Simulation summary

We ran r2SCAN on low-temperature LaIr₂Si₂ and found that its EFG Vzz (Ir) is -7.27 ×10²¹ V/m² and its quadrupole asymmetry parameter for iridium is 0.00.